Computed values

DFT (r2SCAN) predicts that NbTiVW (space group F-43m) has an intensity reflection coefficient at 450 nm of 51 %, an intensity reflection coefficient at 550 nm of 54 %, an intensity reflection coefficient at 633 nm of 56 % and an intensity reflection coefficient at 650 nm of 57 %. r²SCAN+rVV10 gives AuSnTe2Tl (space group P2/c) an intensity reflection coefficient at 450 nm of 49 %, an intensity reflection coefficient at 550 nm of 48 %, an intensity reflection coefficient at 633 nm of 48 % and an intensity reflection coefficient at 650 nm of 48 %.